First-principles data

Within r²SCAN, the CoRuCaSi2 (100) surface in #119 (d_slab = 6.0 Å) is found to have a density of states within about 0.2 eV of the Fermi level of 0.710 states/eV per atom.
Within PBEsol, the hcp Ti (10-11) surface (d_slab = 6.6 Å) is found to have a density of states within about 0.2 eV of the Fermi level of 2.114 states/eV per atom.
Within HSE12s, the (110) surface of Rh2ZnGe in Fm-3m (10.6 Å film) is found to have a density of states within about 0.2 eV of the Fermi level of 0.276 states/eV per atom.
The (10-10) surface of SrPt3Si2 in P63/mmc (3.6 Å film) was studied in SCAN+rVV10, where its density of states within about 0.2 eV of the Fermi level equals 0.629 states/eV per atom.
Within r²SCAN, the TiSc4Sb5 (100) surface in #139 (d_slab = 8.1 Å) is found to have a density of states within about 0.2 eV of the Fermi level of 0.472 states/eV per atom.
Within OFR2, Nb3TiC2N2 in #139 is found to have a density of states within about 0.2 eV of the Fermi level of 0.410 states/eV per atom.
Within PBEsol, the AgPt (010) surface in #59 (d_slab = 11.8 Å) (remark: doubtful: the cells may differ in a second way, such as a distortion that only some of them made, so their differences needn't come from the stated change) is found to have a density of states within about 0.2 eV of the Fermi level of 0.577 states/eV per atom.
A (11-20) film of Ce2In (about 8 Å thick, with Y for the outermost Ce) was studied in PBEsol, where its density of states within about 0.2 eV of the Fermi level equals 2.580 states/eV per atom, its spin polarisation near the Fermi level equals 31.14 % and its largest spin moment on one atom equals 0.718 μB.